Simulation summary

harmonic transition-state theory on RPBE//rev-vdW-DF2 gives CH$_{3}$C* → CH$_{2}$C* + H* on the Si-terminated tetragonal WSi$_{2}$(112) surface a log10 k$_{f}$(200 °C) in s⁻¹ of 0.4, a log10 k$_{f}$(300 °C) in s⁻¹ of 2.6 and a log10 k$_{f}$(400 °C) in s⁻¹ of 4.2.
r2SCAN+rVV10 gives a free-standing (111) film of 5 cation layers cut from polar orthorhombic (Pca21) HfO2 (polar axis c, at -3% biaxial strain, bare, faces named by its polarization as cut) (remark: not checked against measurements; the film left that phase as it relaxed, and what it became depends on the search) an interlayer spacing between cation layers 1 and 2 (numbered from the positively polarized surface) of 2.974 Å, an interlayer spacing between cation layers 2 and 3 (numbered from the positively polarized surface) of 3.040 Å, an interlayer spacing between cation layers 3 and 4 (numbered from the positively polarized surface) of 3.040 Å and an interlayer spacing between cation layers 4 and 5 (numbered from the positively polarized surface) of 2.975 Å.
LAK on r2SCAN geometries gives β-phase Ga$_{2}$O$_{3}$ (C2/m) doped on Ga sites to Al/(Al + Ga) = 2.5 at.% (9.5×10²⁰ Al atoms/cm³) (ordered array of neutral impurities, 6 nearest-neighbor O, pure host's r2SCAN lattice, local symmetry C$_{s}$, spin-orbit coupling neglected) (remark: not checked against measurements; another form is close in energy, and other methods may prefer it) a CB velocity ratio (doped/undoped, corrected for zone folding, at the E$_{F}$ expected for 1 e⁻ per dopant) of 0.99, a Bloch character of the unfolded conduction band at the filling level for one electron per dopant atom of 100 %, an Al contribution to the conduction band at the energy reached by filling it with one electron per dopant of 0.4 % and a fraction of the conduction band on the replaced host atom prior to doping, at the filling level for one electron per dopant of 1.3 %.
LC-ωPBE-D3(BJ)/SMD//B3LYP-D4 gives the CH$_{3}$C(O)OOH + Si(OH)$_{2}$(SiH$_{3}$)$_{2}$ reaction yielding CH$_{3}$COOH + Si(OH)$_{2}$(SiH$_{3}$)(OSiH$_{3}$) in water (undissociated solutes at 1 mol L⁻¹ in pure water, no explicit solvent molecules) (remark: checked against only a few measurements) a free-energy change ΔG from reactants to products at 25 °C of -538.7 kJ/mol.
r2SCAN-D4//ωB97X-D3(BJ) gives the gas-phase dissociative ionization e⁻ + Re(O)Me → ReMe⁺ + O + 2 e⁻ (remark: not checked against measurements; includes a large, rough spin-orbit shift) a thermodynamic threshold (T = 0 K) of 13.76 eV.
r2SCAN-D4//PBE0-D3(BJ) gives the gas-phase reaction BMe2(OtBu) → BMe(OtBu) + Me (remark: not checked against measurements) a BDE_298 of 382.4 kJ/mol.
r²SCAN gives an N vacancy near the SiO$_{2}$/Si$_{3}$N$_{4}$ interface (d = 4.6 Å from interface 1 into a-Si$_{3}$N$_{4}$, local coordination 3 × Si) (remark: one site in one model; the same calculation in HSE06 missed its lab check) a disproportionation energy U_eff for 2 D^q → D^(q+1) + D^(q−1), q = -1 of 0.46 eV.
r2SCAN + harmonic transition-state theory predicts that missing O atom near the interface of amorphous HfO$_{2}$ with amorphous In$_{2}$O$_{3}$ (1.6 Å into the amorphous In2O3 from interface 2, total charge +1, reaction: H in the O vacancy → the vacancy + H on a nearby anion) (remark: one path at one site in one model; may include a change elsewhere in the stack; only H's modes are counted; no tunnelling; not checked against measurements) has a forward H/D kinetic isotope effect at 125 °C of 1.6 and a forward H/D kinetic isotope effect at 400 °C of 1.5.
HSE06 on r2SCAN geometries predicts that an O atom (bonded to 1 In, 2 Ga and 1 Zn at 1.90 to 2.19 Å) in a-InGaZnO (In:Ga:Zn = 5:1:6) (quenched structure 1, no defects) (remark: such values missed their lab check; a learned potential made the glass) has a ¹⁷O quadrupolar coupling constant C_Q of 2.80 MHz.
transition-state theory on r2SCAN+rVV10 gives the reaction HfCp(NMe2)3 → C11H22HfN3* + H* (by C-H scission; HfCp(NMe2)3 = (cyclopentadienyl)tris(dimethylamido)hafnium) at a full inhibitor layer of HCOOH (bound by HCOOH → CHO2* + ½ H2; 7.6 per nm²), less one molecule per cell, on clean (0001) surface of ruthenium (lateral cell area 1.57 nm², under 10 Pa of gas) (remark: not checked against measurements; a product has no bond to the surface, and might desorb; an unconfirmed saddle; assumes that the H is carried off; the inhibitors move aside, over an unknown barrier; with estimated vibrations) a log10(r$_{net}$ / s⁻¹) per site at 150 °C, competing reactions neglected of -4.2, a log10(r$_{net}$ / s⁻¹) per site at 250 °C, competing reactions neglected of -4.8 and a log10(r$_{net}$ / s⁻¹) per site at 350 °C, competing reactions neglected of -5.1.
PBEsol predicts that complex of one La atom on an Si site and one Si vacancy in LaSi$_{2}$ (I4$_{1}$/amd) (remark: not checked against measurements) has a binding energy for Si vacancy and La on Si's site (positive = bound) of 2.36 eV.
rev-vdW-DF2 gives CF2C(O)CCO adsorbed on Cu(111) (remark: this method missed its lab check) a formation energy (gas-phase reference states: H$_{2}$O, CH$_{4}$, HF, H$_{2}$) of 8.69 eV.